DFT results

## rutile SnO2 (P42/mnm, #136), Au(i), at the energy minimum of the migration path
GGA-PBEsol results
remark: not checked against measurements
lowest of the three principal elastic dipole components, charge +1, Fermi level pinned to the VBM (positive = lattice dilation): 11.6 eV
intermediate principal double-force moment of the defect (elastic dipole, positive = expansive), charge +1, Fermi level at the top of the valence band: 17.4 eV
most positive principal value of the elastic dipole tensor for charge state +1, Fermi level pinned at the VBM (positive for an expansive defect): 30.1 eV

## SiHCl3 adsorbed on the clean GaN(10-10) surface, molecular adsorption, coverage 1.01 nm⁻²
ωB97M-V//r²SCAN+rVV10 results
remark: not checked against measurements; at best metastable, as a reacted form is lower in r2SCAN+rVV10
adsorption energy E_ads (negative = exothermic): -0.79 eV

## the gas-phase silylation Ni(tmeda)Cl2 + SiH2Cl2 → Ni(SiHCl2)(tmeda)Cl + HCl, tmeda: tetramethylethylenediamine
transition-state theory with Eckart tunneling on ωB97M-V//ωB97X-D3(BJ) (ωB97X-V for some structures) results
remark: not checked against measurements; needs a change of spin, so may be far slower
common logarithm of the high-pressure-limit reaction probability per collision at 100 °C on the triplet potential energy surface: -24.4
common logarithm of the high-pressure-limit reaction probability per collision at 200 °C on the triplet potential energy surface: -20.6
common logarithm of the high-pressure-limit reaction probability per collision at 300 °C on the triplet potential energy surface: -18.0
common logarithm of the high-pressure-limit reaction probability per collision at 400 °C on the triplet potential energy surface: -16.2

## TiSi2 (Cmcm, #63), C49 (a < c < b), (010)/[001] shear system, other stresses relaxed
r²SCAN results
G (small strain): 130 GPa

## SiF2I on the Si/Ti-terminated (0001) surface of Ti5Si3
rev-vdW-DF2 results
remark: the program warned about an electronic state; some starts fell apart, so it may be short-lived
adsorbate net charge from Bader charge analysis: -0.84 e
work function change upon adsorption at one adsorbate per 1.44 nm²: 0.13 eV
highest adsorbate normal-mode frequency (harmonic approximation): 750 cm-1

## (01-12) surface of InF3, ligand transfer F* + AlCl(CH3)2 → CH3* + AlFCl(CH3), which hands CH3 to a top In atom (originally bonded to 6 F; already with 1 CH3 in place of as many F), in-plane supercell area: 1.17 nm2
r²SCAN+rVV10 results
remark: other bonds change too
zero-point vibrational energy correction to the overall reaction energy, separated reactants to separated products: 0.02 eV

## aqueous conversion of [Pb(C2H7NO)(OH)]⁺ (distorted trigonal pyramidal, singlet, ligand bound by 1 alcohol OH and 1 amine N, protonated at coordinated alcohol O) to [Pb(C2H7NO)(OH)(H2O)]⁺ (trigonal pyramidal, singlet, ligand bound by 1 amine N, protonated at alcohol O), balanced by liquid water; ligand, in any protonation state: ethanolamine
ωB97M-V/SMD//B3LYP-D4 with no outer waters results
remark: not checked against measurements
ΔG° at 25 °C: 8.1 kJ/mol

## CH3CHOH on Ru(0001) with 9.8 preadsorbed O atoms per nm², periodic surface cell of 1.02 square nanometres
r²SCAN+rVV10//rev-vdW-DF2 results
remark: the same calculation in rev-vdW-DF2 missed its lab check on clean surfaces
formation energy E_f with respect to gaseous CH4, H2O and H2: 1.47 eV
E_ads − E_ads(clean surface), positive if weaker: 0.23 eV